Simulation summary

compound & system & theory & remark & result \\
\hline
amorphous InGaO_x (In/Ga = 1/2) & Ga atom (bonded to 4 O; to 5 O without the defect; 2.26 Å from the defect) at an O vacancy (charge +2; the missing O was bonded to 3 In and 1 Ga; nearest metals Ga at 2.3 Å, In at 2.3 Å, In at 2.4 Å, In at 2.7 Å and Ga at 2.9 Å) & LAK on r²SCAN geometries & such values missed their lab check; a learned potential made the glass & C_Q(⁷¹Ga) -19.3 MHz \\
amorphous In-Ga oxide (In:Ga = 1:5) & Ga atom (bonded to 4 O; 3.05 Å from the defect) at interstitial H (charge -1; as H on metal; nearest metals Ga at 1.9 Å, In at 1.9 Å, Ga at 3.0 Å, Ga at 3.2 Å and Ga at 3.5 Å) & HSE06 on r²SCAN geometries & such values missed their lab check; a learned potential made the glass; usually not the lowest form at this charge & C_Q(⁷¹Ga) -19.8 MHz \\
amorphous Ga2O3 & Ga atom (bonded to 5 O; 3.11 Å from the defect) at an O vacancy holding one H (charge +1; as H on metal; the missing O was bonded to 3 Ga; nearest metals Ga at 1.6 Å, Ga at 2.8 Å, Ga at 3.0 Å, Ga at 3.1 Å and Ga at 3.3 Å) & r²SCAN & such values missed their lab check; a learned potential made the glass & C_Q(⁷¹Ga) -16.7 MHz; asymmetry parameter η of the electric field gradient tensor 0.69 \\
amorphous Ga-Zn oxide (Ga:Zn = 5:1) & Ga atom (bonded to 5 O at 1.87 to 2.18 Å), defect-free, quenched sample 5 & HSE06 on r²SCAN geometries & such values missed their lab check; a learned potential made the glass & C_Q(⁷¹Ga) -20.9 MHz \\
amorphous oxide with a metal composition of In:Ga:Zn = 1:3:6 & Ga atom (bonded to 4 O; 2.78 Å from the defect) at an O vacancy (charge +2; the missing O was bonded to 1 Ga and 2 Zn; nearest metals Zn at 1.8 Å, Ga at 2.4 Å, Zn at 2.5 Å, Zn at 2.7 Å and Ga at 2.8 Å) & LAK on r²SCAN geometries & such values missed their lab check; a learned potential made the glass; includes a lasting rearrangement of the glass & C_Q(⁷¹Ga) 11.8 MHz \\
amorphous oxide with a metal composition of In:Ga:Zn = 1:2:1 & Ga atom (bonded to 4 O; 3.87 Å from the defect) at an O vacancy holding one H (charge +1; as H on metal; the missing O was bonded to 1 In, 1 Ga and 1 Zn; nearest metals Ga at 1.8 Å, Zn at 2.3 Å, In at 2.6 Å, Ga at 3.2 Å and Zn at 3.3 Å) & LAK on r²SCAN geometries & such values missed their lab check; a learned potential made the glass & C_Q(⁷¹Ga) 22.0 MHz \\
amorphous GaZnO_x (Ga/Zn = 2/1) & Ga atom (bonded to 4 O; 3.60 Å from the defect) at interstitial H (charge +1; as a hydroxyl; nearest metals Ga at 2.3 Å, Zn at 2.6 Å, Zn at 2.6 Å, Ga at 3.1 Å and Zn at 3.1 Å) & HSE06 on r²SCAN geometries & such values missed their lab check; a learned potential made the glass & C_Q(⁷¹Ga) 22.5 MHz \\
amorphous oxide with a metal composition of In:Ga:Zn = 1:4:1 & Ga atom (bonded to 4 O; 2.42 Å from the defect) at interstitial H (charge +1; as a hydroxyl; nearest metals Ga at 2.4 Å, Ga at 2.4 Å, Ga at 2.8 Å, Zn at 3.0 Å and Ga at 3.1 Å) & LAK on r²SCAN geometries & such values missed their lab check; a learned potential made the glass; the sign means little, as η is near 1 & C_Q(⁷¹Ga) 16.7 MHz \\